DFT results

Crystal & Symmetry & Case & Functional & Remark & Result \\
\hline
bare (110) face of molybdenum & - & MoO2Cl2 adsorbed on a full inhibitor layer of methanesulfonic acid (bound by MeSO3H → CH3SO3* + ½ H2; 5.9 per nm²), less one molecule per cell,, 1.54 nm² periodic slab, gas held at 10 Pa & transition-state theory on r2SCAN+rVV10 & not checked against measurements; the reference layer relaxed to a lower form; with estimated vibrations & log10 of the equilibrium fractional coverage by the intact molecule, ignoring reactions (400 °C) -4.8 \\
am-HfO2 with 6.7 F per nm² of surface & - & etch step *HfF5 + *O + HF(g) + H2O(g) → *HfF5-F + *O-H + H2O(g) (HF splitting its H-F bond over HfF5 and O, with H2O as the proton's relay), at a site where one Hf atom starts bonded to F at 1.89, F at 2.06, F at 2.09, F at 2.15, F at 2.16, O at 1.96 Å, 1.19 nm² cell & r2SCAN+rVV10 & not checked against measurements; a barrierless path may exist; a better way to the gas may need less; a higher saddle may lie on the way; a lower path may exist; one patch of a glass that a learned potential made; one site of one small amorphous model; the saddle may be that of another motion; the surface is metastable, as it has a lower form & overall barrier (largest rise from any state to a later one, desorption included) 1.46 eV \\
amorphous hydrogenated silicon nitride (SiN:H) with 20 atomic percent hydrogen (simulation cell Si44N62H26) & - & reaction Si-H + H2 → Si-H + H2 of one molecule with one Si-H bond, at one 1.49 Å bond picked for a low transition state, with the attacked Si bonded to 1 H and 3 N, and the leaving H to 1 Si, at the transition state & r2SCAN+rVV10 & the glass is a bond-switching model; other bonds change too & Bader charge of the attacked Si 3.05 e; Bader charge of the leaving H -0.35 e; Bader charge of the molecule's attacking H -0.50 e; Bader charge of the transferred H 0.08 e \\
gas-phase reaction CuCl(PMe3) → CuCl + PMe3 & - & - & a collision-limit estimate on r2SCAN-D4//PBE0-D3(BJ) & not checked against measurements & log10 of an upper bound on the high-pressure rate constant in s⁻¹ (200 °C) -9.9; log10 of an upper bound on the high-pressure rate constant in s⁻¹ (300 °C) -5.1; log10 of an upper bound on the high-pressure rate constant in s⁻¹ (400 °C) -1.7 \\
β-trisilicon tetranitride & - & Al in an interstitial position (Al_{i}), defects of charge +3 at 1×10²⁰ cm⁻³, no scattering by free electrons or holes, mean over crystal directions & HSE06 (partly with r2SCAN force constants) + T-matrix and Boltzmann transport & the same calculation in r2SCAN missed its lab check on dopants that give free carriers; the defect's scattering is probably a little low; this method makes the pure crystal's conductivity far too high & added thermal resistivity at 300 K 3.9 m K/kW \\
aluminium antimonide & F-43m & Shockley partial with its Burgers vector at 90° to the dislocation line, Burgers vector 1/6⟨112⟩, line along ⟨110⟩, glide plane (111), core structure: glide set, with the double-period reconstruction, dipole array with cores 21 Å apart & HSE06 on r2SCAN geometries & not checked against measurements & line energy (core, elastic and stacking fault parts, mean of the Al and Sb cores) 0.458 eV/Å \\
MeSO3H adsorbed on Ru(0001), with a quarter layer of O in hcp hollows (2×2) & - & coverage 0.99 per nm², intact & vdW-DF2 & at best metastable, as a reacted form is lower in r2SCAN+rVV10 & shortest bond from adsorbate O to surface Ru 2.31 Å \\
monoclinic HfO2(001) slab confined between the (001) faces of two Ti3AlC electrodes & - & O atom (bonded to 2 Hf at 2.02 to 2.04 Å and 1 La at 2.45 Å; bonded to the added La; 4.9 Å into the monoclinic HfO2(001) from the electrode's outer plane) at La on Hf's site (2.8 Å into the monoclinic HfO2(001) from the electrode's outer plane) in a stack & PBEsol ΔSCF on r2SCAN geometries & atoms' shifts narrowly missed their lab check; one small model of the interface; the stack's own moments are left out; the oxide's binding energies are probably too high & core-level O 1s binding energy (from the Fermi level, calibrated to one measured line) 531.15 eV \\
gaseous SbMe⁺ & - & doublet, cation of: methylantimony & ωB97X-D3(BJ) & - & Hirshfeld charge on the Sb atom 0.89 e; Hirshfeld charge on the methyl ligand 0.11 e; Hirshfeld spin population on the Sb atom 0.94; Hirshfeld spin population on the methyl ligand 0.07 \\
T-phase (P42/nmc) ZrO2 (100) film with 6 layers of metal ions and vacuum on both sides & - & indexing cell: 3.6 × 3.6 × 5.2 Å, adsorbates: none & HSE06 on r2SCAN+rVV10 geometries & not checked against measurements & energy of the crystal that it was cut from relative to the bulk monoclinic (P21/c) phase 95.3 meV per cation \\
OCH3-functionalized α-cristobalite SiO2(101) (4.9 groups nm⁻²) & - & reaction aniline → C6H6N(CH3)* + H* (in which the surface's O-C bond parts, with what it took from the surface in brackets), 1.63 nm² surface unit cell & rev-vdW-DF2//r2SCAN+rVV10 & not checked against measurements; a product has no bond to the surface, and might desorb & reaction energy (from the separated reactants to the adsorbed products) -0.97 eV \\
six-coordinate site of α-AlF3(01-12) & - & top Al atom (originally bonded to 6 F) carrying 1 dmae (the surface has 1 F fewer; dmae = 2-dimethylaminoethoxide), surface unit cell of 1.92 nm² & r2SCAN+rVV10 & - & Bader charge of the Al atom 2.65 e; total Bader charge of the ligands -0.77 e; outward displacement of the Al atom -0.01 Å; length of the Al atom's shortest bond to the surface 1.82 Å; number of the Al atom's remaining bonds to the surface 5 \\
amorphous InGaZnO4 (cooled at 3 K/ps) & - & In atom (bonded to 5 O at 2.07 to 2.35 Å), defect-free, quenched sample 5 & HSE06 on r2SCAN geometries & such values missed their lab check, which had only other elements; a learned potential made the glass & quadrupole coupling C_Q of ¹¹⁵In 193 MHz \\
reaction [Cu(H2O)4]⁺ + CH4N2O ⇌ [Cu(CH4N2O)(H2O)2]⁺ + 2 H2O in water & - & ligand, in any protonation state: urea & PBE0-D3(BJ)/SMD//B3LYP-D4 with no outer waters & the same calculation in ωB97M-V/SMD missed its lab check; the method's mean absolute error on like measurements is 8.8 log units & log10 of the binding constant at 25 °C 1.9 \\
Al(CH3CH(CH2)CH3)2(CH2CHCH2) adsorbed on Al/Rh-terminated RhAl(110) & - & - & detailed balance with unit sticking on RPBE//rev-vdW-DF2 & the same calculation in rev-vdW-DF2 missed its lab check on binding energies; a bond is so stretched that an adsorbate may be little more than its pieces & log10 of the desorption rate constant in s⁻¹ (200 °C) 10.8; log10 of the desorption rate constant in s⁻¹ (300 °C) 12.2; log10 of the desorption rate constant in s⁻¹ (400 °C) 13.2 \\
H loss from cyclo[CH2CH2CH2CHCH]* to the surface, giving cyclo[CH2CH2CHCHCH]* + H*, on Ir(211) & - & - & r2SCAN+rVV10//rev-vdW-DF2 & the same calculation in rev-vdW-DF2 missed its lab check & activation barrier from the adsorbed reactant 0.23 eV; energy of the transition state relative to the gas-phase reactant -2.35 eV \\
solid BCl3 & - & molecular crystal, space group P63/m, 2 formula units per primitive cell & r2SCAN-D4//rev-vdW-DF2 & the same calculation in rev-vdW-DF2 missed its lab check on differences between like compounds; melting and decomposition are ignored & log10 of the vapor pressure in Pa (-150 °C) -0.9; log10 of the vapor pressure in Pa (-100 °C) 3.2; log10 of the vapor pressure in Pa (-50 °C) 5.4; log10 of the vapor pressure in Pa (25 °C) 7.3; sublimation temperature at a vapor pressure of 1 Torr 156 K \\
EtCp-covered CoAl(110) with Al/Co termination & - & 0.91 nm² surface supercell & optB88-vdW//rev-vdW-DF2 & not checked against measurements; lies above a mixture of thinner and denser layers in rev-vdW-DF2 & mean formation energy per adsorbate (3.3 per nm², against CH4(g) and H2(g)) 6.08 eV \\
beta-gallia & - & Si–Al complex (Si_{Ga}–Al_{Ga}), defect charge +1, Ga sites with CN = 6 (host Ga–O 1.94–2.07 Å) and CN = 4 (host Ga–O 1.84–1.87 Å) & r2SCAN meta-GGA & such values missed their lab check, which had only other elements & initial-state Ga 2p binding-energy shift from the perfect crystal (one atom 2.9 Å from the defect's centre) 0.43 eV; initial-state Ga 2p binding-energy shift from the perfect crystal (mean over 2 atoms 3.4 Å from the defect's centre, the lower in value of 2 sorts there) 0.29 eV; initial-state Ga 2p binding-energy shift from the perfect crystal (mean over 2 atoms 3.4 Å from the defect's centre, the higher in value of 2 sorts there) 0.54 eV; initial-state Ga 2p binding-energy shift from the perfect crystal (mean over 2 atoms 4.8 Å from the defect's centre) 0.47 eV \\
free-standing (011) slab of polar orthorhombic (Pca21) Hf0.5Zr0.5O2 with 4 cation layers & - & 1 × (F⁻ adsorbate on the positive side, substitutional F at an O site on the negative side) per 37 Å² cell, Hf and Zr occupying alternate planes, polar along c & r2SCAN+rVV10 & not checked against measurements & surface energy (mean of both faces, relative to the crystal and free HF and H2O at 0 K) 1.1 J/m²; energy relative to the bulk monoclinic (P21/c) phase and free HF and H2O at 0 K 676.2 meV per cation; energy of the crystal that it was cut from relative to the bulk monoclinic (P21/c) phase 38.7 meV per cation; energy change from the bare film (per pair of charges put on the faces, taking up HF and giving off H2O, negative if favorable) -4.368 eV; vacuum level at the polarization's positive face minus that at its negative face 1.87 eV; change in ionisation energy from the bare film (from the bulk band edge, mean of both faces) 1.11 eV \\
4H-carborundum & - & Zr at the Si position (Zr_{Si}), 1×10²⁰ cm⁻³ neutral defects on silicon k sites in 4H, averaged over crystal directions & r2SCAN + T-matrix and Boltzmann transport & this method missed its lab check & lattice thermal conductivity at 200 K 259 W/(m K); lattice thermal conductivity at 400 K 126 W/(m K); lattice thermal conductivity at 600 K 87.1 W/(m K) \\
Si-O bond breaking in silicon oxynitride (modeled by the cluster SiF3-OSi(NH2)3) by H2O with assistance from H3PO4 in aqueous solution & - & 3 extra explicit H2O, [etchant] = 1 M, associative pathway & LC-ωPBE-D3(BJ)/SMD//B3LYP-D4 & this method missed its lab check; no saddle was found, so a constrained structure stands in for it & Gibbs energy of the first transition state relative to the separated reactants (Si-O forms, 25 °C) 6.3 kJ/mol \\
H-terminated Si(111) (one H per surface Si atom) & - & ordered monolayer of the alkene C6H12 (Si-H* + R-CH=CH2 → Si-CH2CH2R*, R = butyl) & rev-vdW-DF2 & not checked against measurements; a small difference, which magnifies errors & reaction energy per added molecule (on going from 3.13 to 3.91 per nm², negative if favourable) -1.8 eV; reaction energy per added molecule (on going from 3.91 to 5.21 per nm², negative if favourable) -0.4 eV \\
amorphous In-Ga-Zn oxide (In:Ga:Zn = 2:1:1) & - & O atom (bonded to 3 In and 1 Ga; 3.42 Å from the defect) at an O vacancy holding one H (charge +1; as H on metal; the missing O was bonded to 2 In and 2 Zn; nearest metals Zn at 2.0 Å, In at 2.2 Å, In at 2.2 Å, Zn at 2.5 Å and Zn at 3.5 Å) & HSE06 on r2SCAN geometries & such values missed their lab check; a learned potential made the glass & quadrupole coupling C_Q of ¹⁷O -3.53 MHz \\